DFT results

We ran r2SCAN on orthorhombic CaLa₃Sn₂ [Ibam] (remark: metallic, and in good metals electrons carry most of the heat) and found that its Pugh ratio (K/G) is 1.69, its longitudinal sound velocity is 3.77 km/s, its transverse speed of sound is 2.17 km/s, its average sound velocity is 2.41 km/s, its θ_D is 221 K and its theoretical minimum κ_L is 0.43 W/m-K.
When rhombohedral MgZr₂N [R3̄m] is calculated with r2SCAN (remark: metallic, and in good metals electrons carry most of the heat), the Pugh ratio (K/G) is 2.40, the longitudinal sound velocity is 5.47 km/s, the transverse speed of sound is 2.83 km/s, the average sound velocity is 3.17 km/s, the θ_D is 359 K and the theoretical minimum κ_L is 0.90 W/m-K.